Simulation summary

crystal & system & functional & remark & result \\
\hline
α-cristobalite SiO2(101) with 4.9 single silanols per nm² & band of the symmetric Mo-Cl stretch of Cl bonded to Mo (one mode per cell) at the reacting site before the step O-MoCl4* + H2O + H2O → O-MoCl3(OH)* + HCl + H2O (earlier: MoCl5 binds at O-H and loses Cl as HCl), 1.6 nm² cell & r2SCAN+rVV10 & - & average bond length for the stretching mode 2.253 Å; Cartesian spring constant between the bonded atoms along the internuclear axis 14.1 eV/Å² \\
InGaZnO$_4$ in the amorphous phase & O atom (bonded to 2 Ga and 1 Zn; to 2 Ga and 2 Zn without the defect; 3.64 Å from the defect) at interstitial H (charge +1; as a hydroxyl; nearest metals Ga at 2.4 Å, Zn at 2.4 Å, Zn at 2.5 Å, Zn at 2.8 Å and Ga at 2.9 Å) & r2SCAN meta-GGA & not checked against measurements; a learned potential made the glass; without the cell's charged background, about 0.2 eV higher per unit of positive charge; with the core hole its sign may differ & initial-state O 1s core-level shift (CLS) from the mean O binding energy in the defect-free film 0.11 eV; change in the atom's initial-state O 1s binding energy on introducing the defect -0.14 eV \\